{"compound": "alpha-quartz SiO2", "space_group": "P3221", "system": "C on Si's site next to interstitial F, net spin 0 μB at charge +1 and 1 μB at charge 0", "method": "DFT-r2SCAN", "remark": "the same atoms are lower as another defect; it has rearranged away from the named sites; this method missed its lab check", "(1+/0) thermodynamic transition level above the valence band edge [eV]": 2.11, "(1+/0) thermodynamic transition level below the conduction band edge [eV]": 4.50}
{"compound": "amorphous Ga-Zn oxide (Ga:Zn = 1:5)", "system": "Ga atom (with a share of the trapped electrons; neighbours O at 1.87, 1.91 and 1.96 Å; nearest metal Zn at 2.48 Å; 4.16 Å from the defect) at interstitial H (charge -1; as a hydroxyl; nearest metals Zn at 2.4 Å, Zn at 2.5 Å, Zn at 2.5 Å, Zn at 2.6 Å and Ga at 2.8 Å)", "method": "LAK ΔSCF on r2SCAN geometries", "remark": "not checked against measurements; a learned potential made the glass; metals trap two of the electrons, and in HSE06 such forms are almost never as stable as charge +1; includes a lasting rearrangement of the glass; without the cell's charged background, about 0.2 eV higher per unit of positive charge", "Ga 2p BE shift vs. mean Ga BE of the defect-free film [eV]": -0.31}
{"compound": "SiO2 film on (11-20)-oriented 4H-SiC", "system": "Si atom (bonded to 3 O at 1.61 to 1.63 Å and 1 Si at 2.49 Å; 1.4 Å from the defect's centre; 4.6 Å into the amorphous SiO2 from the interface) at an O vacancy (charge 0; 3.9 Å into the amorphous SiO2 from the interface) in a stack", "method": "r2SCAN ΔSCF on HSE06 geometries", "remark": "atoms' shifts narrowly missed their lab check; one small model of the interface; the frozen core made Si's shifts 12% too large in test molecules; includes this model's interface dipole", "ΔBE(Si 2p) vs. the interior average of defect-free 4H-SiC [eV]": 1.89}
{"compound": "single Sb adatom at an A step (with a square microfacet) of Al(111)", "method": "RPBE", "remark": "not checked against measurements", "Ead at the lower side of the step edge (isolated-atom reference, negative = stable) [eV]": -3.007}
{"compound": "(Y, Ta) co-doped monoclinic HfO2 (P21/c) with 6.25% Y and 6.25% Ta on the cation sites", "system": "epitaxial constraint: polar phase (001), biaxial strain -2%, orientation of lowest energy for this phase, 1 SQS, Hf28Y2Ta2O64", "method": "r2SCAN+rVV10", "mean atomic charge of Ta from Bader analysis [e]": 3.04}
{"compound": "amorphous InZnO_x (In/Zn = 1/1)", "system": "O atom (bonded to 4 In; 2.97 Å from the defect) at interstitial H (charge -1; as a hydroxyl; nearest metals Zn at 2.3 Å, Zn at 2.5 Å, In at 2.8 Å, Zn at 3.3 Å and In at 3.3 Å)", "method": "DFT-r2SCAN", "remark": "not checked against measurements; a learned potential made the glass; it may ionize in a larger cell; metals trap two of the electrons, and in HSE06 such forms are almost never as stable as charge +1; without the cell's charged background, about 0.2 eV higher per unit of positive charge; with the core hole its sign may differ", "initial-state contribution to the O 1s binding energy shift from the average over O atoms in the defect-free film [eV]": -0.19, "defect-induced initial-state shift in the O 1s binding energy of the same atom [eV]": -0.18}
{"compound": "cubic Si", "space_group": "Fd-3m", "system": "zirconium replacing silicon at the Shockley partial of 30° character, Burgers vector 1/6⟨112⟩, line along ⟨110⟩, glide plane (111), core structure: glide set, with its core atoms paired along the line, one defect per 15.4 Å of line", "method": "HSE06 on r2SCAN geometries", "remark": "not checked against measurements", "ground-state charge of the core-segregated defect with EF at the middle of the band gap [e]": 0.00, "lowest-formation-energy charge state in the bulk crystal, EF at midgap [e]": 0.00}
{"compound": "hydroxylated hexagonal La2O3(0001), with 10.0 OH per nm²", "system": "etch step *La + *OH + HF(g) → *La-F + H2O(g) (HF turning OH into H2O), simulation cell of 1.20 nm²", "method": "r2SCAN+rVV10", "remark": "the saddle covers only a later part of the step; the surface has many forms, and lower ones may exist; the surface is metastable, as it has a lower form; so low a frequency is only rough", "TS imag. freq. (lower limit) [1/cm]": 98}
{"compound": "glassy Ga2O3", "system": "O atom (bonded to 3 Ga; 3.00 Å from the defect) at an O vacancy (charge 0; the missing O was bonded to 3 Ga; nearest metals Ga at 1.4 Å, Ga at 1.7 Å, Ga at 2.3 Å, Ga at 3.3 Å and Ga at 3.4 Å)", "method": "HSE06 on r2SCAN geometries", "remark": "such values missed their lab check; a learned potential made the glass; includes a lasting rearrangement of the glass", "C_Q (e²qQ/h) of ¹⁷O [MHz]": 5.23}
{"compound": "one Sr atom on free-standing monolayer 1H-MoSe2 with two Se vacancies, one in each face and as close as they can be", "method": "RPBE on r2SCAN+rVV10 geometries", "remark": "the same calculation in r2SCAN+rVV10 missed its lab check", "Eb at the lowest-energy site, relative to the free atom (positive = bound) [eV]": 2.53, "ETS − E_free atom for penetration through the sheet [eV]": 2.14, "ΔE at the most stable site, relative to an adatom on the defect-free sheet [eV]": -2.12, "relative energy of the pass-through transition state (zero: adatom on pristine sheet) [eV]": 2.55}
{"compound": "amorphous HfO2 with 6.7 F per nm²", "system": "surface F atom (bonded to Hf; accepting an H bond from N; 1.6 Å below the adsorbate-free surface's top heavy atom) beside intact adsorbed NH3, coverage 0.84 per nm²", "method": "HSE06 ΔSCF on r2SCAN+rVV10 geometries", "remark": "its lab check passed, but had no case like this; one small patch, and a learned potential made the glass; the surface is metastable, as it has a lower form; a bond of the surface opens", "BE(F 1s) relative to E_vac of the surface prior to adsorption (single-line experimental calibration) [eV]": 690.52}
{"compound": "Au(111) with adsorbed OH and no other surface species or termination layer", "system": "non-dissociative adsorption, θ = 0.86 nm⁻²", "method": "rev-vdW-DF2", "remark": "the same calculation in r2SCAN+rVV10 missed its lab check; the real surface's reconstruction is left out", "binding energy to the surface (negative if bound) [eV]": -2.16}
{"compound": "an extra Zn atom in amorphous SiOCN with 11% H", "system": "charge +1, Fermi level at mid-gap, mean over cells' lowest sites", "method": "DFT-r2SCAN", "remark": "not checked against measurements; the glass is a bond-switching model", "solution energy with respect to elemental bulk Zn [eV]": 2.25, "formation energy with μ_Zn set to the energy of an isolated Zn atom [eV]": 0.78}
{"compound": "bare a-Al2O3", "system": "surface Al atom (bonded to 3 O, and to Cl of the adsorbate; 0.2 Å below the adsorbate-free surface's top heavy atom) beside reacted ZrCl4 (split into Cl3Zr (on Al and O) and Cl (on Al)), surface coverage 0.90 nm⁻²", "method": "HSE06 ΔSCF on r2SCAN+rVV10 geometries", "remark": "its lab check passed, but had no case like this; one small patch, and a learned potential made the glass; other products may be lower", "EB(Al 2p3/2) − EB(substrate Al 2p3/2) [eV]": 0.54}
{"compound": "monoclinic ZrO2", "space_group": "P21/c", "system": "Au on Zr's site, net spin 1 μB at charge -4 and 0 μB at charge -5", "method": "DD-r2SCAN", "remark": "it has rearranged away from the named sites; one charge is never the lowest (negative U); an unsure charge correction; the host also self-traps holes; such values missed their lab check", "Eem for hole capture at q = -5 (vertical, if radiative) [eV]": 3.24, "vertical hole photoionization energy of the defect in charge state -4 [eV]": 5.88}
{"compound": "polar Pca2₁ Hf0.5Zr0.5O2 containing Sr on 3.12% of cation sites together with compensating O-site vacancies on 1.56% of O sites", "system": "(001) epitaxial film, biaxial strain of +1%, alloy modelled by one Zr16Hf15SrO63 SQS, spatially uniform switching by oxygen transit through the metal planes, via Pbcm", "method": "DFT-r2SCAN", "remark": "the same calculation in r2SCAN+rVV10 missed its lab check; real films switch at far lower fields", "forward intrinsic coercive field (maximum-slope estimate from the switching path) [MV/cm]": 17.2, "intrinsic coercive field from max. dE/dP along the path, backward switching [MV/cm]": 17.2}
{"compound": "B1 MgO", "system": "Na_Mg–Vac_Mg center, charge -1, spin 1, about C2v symmetry, nucleus: Na with 6 O at 2.21 to 2.25 Å, part of the defect, 2.25 Å from the atom with the most spin", "method": "DD-PBE0 on HSE06 geometries", "remark": "the isotropic part lacks core polarization", "²³Na isotropic hyperfine coupling constant [MHz]": -2.74, "²³Na axial hyperfine parameter b (with A∥ = a + 2b) [MHz]": -0.81}
{"compound": "4H-CSi", "space_group": "P6_3mc", "system": "C_Si–C_Si center, global-minimum configuration found for each charge state", "method": "DD-r2SCAN", "remark": "not checked against measurements", "(2+/1+) thermodynamic transition level above the valence band edge [eV]": 0.12, "d(ET − EV)/dp, +2/+1 level [meV/GPa]": -3, "pressure coefficient of EC − ε(+2/+1) [meV/GPa]": 6}
{"compound": "cubic Y2O3", "space_group": "Ia-3", "system": "N on O's site next to a vacancy of Y, charge -1, spin 1/2, on the Y site with 6 O at a mean 2.28 Å, about C1 symmetry, nucleus: O with 1 N at 1.38 Å and 2 Y at 2.37 to 2.44 Å, 1.38 Å from the atom with the most spin", "method": "r2SCAN on HSE06 geometries", "remark": "this charge is never the stable one", "nuclear quadrupole coupling constant of ¹⁷O [MHz]": -11.5, "atomic spin population (Voronoi partitioning) [electrons]": 0.208}
{"compound": "gas-phase ligand exchange TaH3Cp2 + AlCl3 → TaH2Cp2Cl + AlHCl2", "method": "PBE0-D3(BJ)//ωB97X-D3(BJ)", "remark": "not checked against measurements", "reaction enthalpy ΔHr (298 K) [kJ/mol]": 60.5}
{"compound": "cubic ordered Ga0.25Al0.75P", "space_group": "P-43m", "system": "point defect W_Ga, chemically ordered alloy", "method": "DD-RSH-CAM", "300 K emission peak width (FWHM) for capture of a VBM hole by the 0 charge state [eV]": 0.26}
{"compound": "amorphous In-Ga-Zn oxide (In:Ga:Zn = 10:1:1)", "system": "In atom (neighbours O at 2.04, 2.08, 2.18, 2.24, 2.27 and 2.53 Å; nearest metal In at 3.12 Å), defect-free, quenched sample 5", "method": "HSE06 ΔSCF on r2SCAN geometries", "remark": "not checked against measurements; a learned potential made the glass", "In 3d BE shift vs. mean In BE of the defect-free film [eV]": -0.28}
{"compound": "attack of aqueous OH⁻, accompanied by N(CH3)4⁺, that breaks the Ge–Ge bond of the Ge cluster model Ge(GeH3)2(OH)-GeH3", "system": "direct mechanism with no adduct intermediate, 3 additional explicit waters, preformed etchant complex at 1 mol/L", "method": "r2SCAN-D4/SMD//B3LYP-D4", "remark": "this method missed its lab check; the change with temperature is unreliable; ωB97M-V's barriers for Ge and SiGe are far above those from measured etch rates", "base-10 logarithm of the per-bond Eyring rate in s⁻¹ at 80 °C and a pre-associated etchant concentration of 1 mol L⁻¹": 0.4}
{"compound": "a-InGaZnO4 obtained at a quenching rate of 3 K ps⁻¹", "system": "O atom (bonded to 3 Ga; 3.09 Å from the defect) at an O vacancy with one H 2.1 Å away (charge -1; as H on metal; the missing O was bonded to 2 In, 1 Ga and 1 Zn; the metals nearest to the vacant site are In at 1.3 Å, In at 2.1 Å, Ga at 2.3 Å, Zn at 2.7 Å and Ga at 3.4 Å)", "method": "DFT-r2SCAN", "remark": "such values missed their lab check; a learned potential made the glass; metals trap two of the electrons, and in HSE06 such forms are almost never as stable as charge +1", "C_Q (e²qQ/h) of ¹⁷O [MHz]": 3.71, "electric-field-gradient (EFG) asymmetry η": 0.71}
{"compound": "saddle-point configuration for an inward P hop at the (Al,Sc)-terminated Al3Sc(111) surface", "system": "1.1 P/nm², most stable subsurface site at depth ≤ 2.15 Å ↔ most stable site at depth 2.15–4.3 Å", "method": "rev-vdW-DF2", "remark": "the saddle leads to a state with a displaced host atom", "height of P relative to the top atomic plane of the clean surface [Å]": -3.75, "P–Al nearest-neighbour distance [Å]": 2.29, "P–Sc nearest-neighbour distance [Å]": 2.66, "QTAIM charge of P [e]": -2.39}
{"compound": "amorphous In-Ga-Zn-O (In:Ga:Zn = 2:3:1)", "system": "O atom (bonded to 1 In, 1 Ga and 2 Zn; to 1 In, 1 Ga and 1 Zn without the defect; 3.96 Å from the defect) at interstitial H (charge +1; as a hydroxyl; nearest metals Ga at 2.3 Å, In at 2.6 Å, In at 2.7 Å, In at 2.9 Å and In at 2.9 Å)", "method": "HSE06 on r2SCAN geometries", "remark": "such values missed their lab check; a learned potential made the glass", "C_Q (e²qQ/h) of ¹⁷O [MHz]": -2.51}
{"compound": "diffusion of the pair of substitutional Cu and a vacancy on Rh sites along the Σ5 (310)[001] symmetric tilt grain boundary in CsCl-type RhAl", "method": "RPBE", "remark": "not checked against measurements", "E_seg relative to the same defect in bulk RhAl (negative = bound) [eV]": -1.25}
{"compound": "Ta2N", "space_group": "P-31m", "system": "Be on Ta's site, rich limits set by the pure elements or spontaneous vacancies, ignoring other compounds", "method": "RPBE on r2SCAN geometries", "remark": "not checked against measurements", "solution energy of Be under Ta-rich conditions, relative to bulk Be [eV]": 2.06, "solution energy of Be under N-rich conditions, relative to bulk Be [eV]": 0.88}
{"compound": "amorphous InZnO_x (In/Zn = 2/1)", "system": "O atom (bonded to 3 In and 1 Zn; 3.51 Å from the defect) (the higher in coupling of 2 such) at an O vacancy holding one H (charge -1; as H on metal; the missing O was bonded to 3 In; nearest metals In at 1.8 Å, In at 2.1 Å, In at 2.7 Å, In at 3.5 Å and In at 3.6 Å)", "method": "DFT-r2SCAN", "remark": "such values missed their lab check; a learned potential made the glass; it may ionize in a larger cell; metals trap two of the electrons, and in HSE06 such forms are almost never as stable as charge +1", "C_Q (e²qQ/h) of ¹⁷O [MHz]": 3.33, "electric-field-gradient (EFG) asymmetry η": 0.70}
{"compound": "O vacancy decorated with 2 F atoms near the amorphous HfO2/amorphous SiO2 interface", "system": "2.0 angstroms inside the HfO2 (amorphous) from interface 1", "method": "DFT-HSE06", "remark": "one site in one model", "total spin magnetic moment (q = +2) [Bohr magnetons]": 0.00}
{"compound": "amorphous GaZnO_x (Ga/Zn = 1/1)", "system": "Zn atom (bonded to 4 O; 3.95 Å from the defect) at interstitial H (charge -1; as H on metal; nearest metals Zn at 1.7 Å, Zn at 1.8 Å, Zn at 2.3 Å, Zn at 2.4 Å and Zn at 2.7 Å)", "method": "DFT-r2SCAN", "remark": "such values missed their lab check; a learned potential made the glass; usually not the lowest form at this charge; includes a lasting rearrangement of the glass", "⁶⁷Zn C_Q [MHz]": 21.9, "electric-field-gradient (EFG) asymmetry η": 0.04}
{"compound": "ordered Hf0.5Zr0.5O2", "space_group": "Pc", "system": "Al_Zr–W_Hf center, polar orthorhombic phase, Hf and Zr in alternate (001) planes, charge -3, spin 1, about C1 symmetry, nucleus: Zr with 7 O at 2.06 to 2.45 Å and 1 W at 2.77 Å, 2.77 Å from the atom with the most spin", "method": "DFT-HSE06", "remark": "not checked against measurements", "quadrupolar coupling constant of ⁹¹Zr [MHz]": 32.3, "EFG asymmetry (Vxx − Vyy)/Vzz": 0.87}